Rh [Fm-3m] (+2.4% uniaxial strain along [111]) was studied in PET-MAD-S 1.6 (machine-learned potential), where its energy relative to the unstrained cell equals 9.480 meV/atom and its uniaxial stress, positive in tension equals 8.972 GPa.
Ag2ZnSnSTe3 [Cm] was studied in DFT (PBEsol), where its formation energy equals -0.19 eV/atom.
InB6N4As3 [#44] was studied in MS1, where its density of states within about 0.4 eV of the Fermi level equals 0.049 states/eV per atom.
Within HSE06 hybrid DFT, WMoCo3Al3 [#25] is found to have a formation energy of -0.19 eV/atom.